DFT results

| Formula | Space group | Method | Electronic density of states near the Fermi level (within about 0.4 eV) [states/eV per atom] | Highest spin moment of any atom [μ_B] |
|---|---|---|---|---|
| Cr3PtAu4 | P2/m | HSE | 0.321 | 3.940 |